DFT results

Q: What does HSE06 give for the (Mn_Ga–V_N) defect complex in alpha-gallium(III) nitride (charge +1, spin 2, about Cs symmetry, nucleus: Mn with 3 N at 1.92 to 1.93 Å, part of the defect and with the most spin) (remark: transition-metal guests' couplings missed their lab check; the orbital term is left out, and may be large)?
A: The ⁵⁵Mn principal hyperfine coupling constant of smallest magnitude is 3.82 MHz, the principal value of A(⁵⁵Mn) with the second-largest magnitude is -34.8 MHz, the largest-magnitude principal value of the ⁵⁵Mn hyperfine tensor is -69.1 MHz and the core-polarisation part of the ⁵⁵Mn Fermi contact term is -237 MHz.

Task: estimate the HSE06 result for the point defect Mn_Ga in beta-gallia (charge -1, spin 5/2, on the Ga site with 6 O at a mean 2.00 Å, about Cs symmetry, nucleus: Mn with 6 O at 2.06 to 2.25 Å, part of the defect and with the most spin) (remark: transition-metal guests' couplings missed their lab check; the orbital term is left out, and may be large).
Answer: ⁵⁵Mn principal hyperfine coupling constant of smallest magnitude -156 MHz, principal value of A(⁵⁵Mn) with the second-largest magnitude -157 MHz, largest-magnitude principal value of the ⁵⁵Mn hyperfine tensor -160 MHz and core-polarisation part of the ⁵⁵Mn Fermi contact term -237 MHz

Q: What does HSE06 give for the point defect Mn_Si in zinc-blende silicon carbide (3C polytype, charge +1, spin 1, about Td symmetry, nucleus: Mn with 4 C at 1.92 Å, part of the defect and with the most spin) (remark: transition-metal guests' couplings missed their lab check; may be spin-contaminated; the orbital term is left out, and may be large)?
A: The ⁵⁵Mn principal hyperfine coupling constant of smallest magnitude is -65.5 MHz, the principal value of A(⁵⁵Mn) with the second-largest magnitude is -65.5 MHz, the largest-magnitude principal value of the ⁵⁵Mn hyperfine tensor is -65.5 MHz and the core-polarisation part of the ⁵⁵Mn Fermi contact term is -344 MHz.